DFT results

## Mo2As2O [R-3m], (0001) facet, 6.3 Å thin film
r²SCAN results
density of states within about 0.2 eV of the Fermi level: 0.962 states/eV per atom